Cu5S4 (space group I-42m, tetragonal), (111) slab / r2SCAN / γ_surf 0.5 J/m²
Si2Te (space group Cmcm), (010) surface / r2SCAN+D4 / γ_surf 0.1 J/m²
Cd2V2O7 (space group Fd-3m, cubic), (210) slab / r2SCAN (remark: perhaps lowered by a distortion) / γ_surf 0.8 J/m²
Ti4TaGe3 (space group I4/mcm, tetragonal), (111) slab / r2SCAN / γ_surf 2.0 J/m²
YHf2N3 (space group P63mc), (10-11) surface / r2SCAN / γ_surf 2.0 J/m²
Cs2SiB4O9 (space group C2, monoclinic), (001) slab / r2SCAN / γ_surf 0.8 J/m²
NbSeS (space group P-3m1, trigonal), (0001) slab, another cut / r2SCAN+rVV10 / γ_surf 0.2 J/m²
Cu16Cd7BeSi8S32 (space group Cm, monoclinic), (110) slab / r2SCAN / γ_surf 0.3 J/m²
CdInSbTe (space group Pmn21, orthorhombic), (100) slab / r2SCAN+rVV10 / γ_surf 0.5 J/m²
CdZnSi2As4 (space group I-4, tetragonal), (103) slab / r2SCAN (remark: may be polar) / γ_surf 0.8 J/m²
Nb6Mo5Os (space group Immm, orthorhombic), (001) slab / r2SCAN / γ_surf 2.8 J/m²
perovskite GdNiO3 (space group Pnma, orthorhombic), (001) slab / r2SCAN / γ_surf 1.5 J/m²
Mn3Fe9Co (space group P1, triclinic), (-121) slab / r2SCAN / γ_surf 2.2 J/m²
HfGe7Si16S48 (space group C2, monoclinic), (110) slab / r2SCAN / γ_surf 0.5 J/m²
CdHfO3 (space group R-3, rhombohedral), (0001) slab / r2SCAN / γ_surf 0.8 J/m²
CaIn2O4 (space group Pnma, orthorhombic), (100) slab / r2SCAN / γ_surf 1.3 J/m²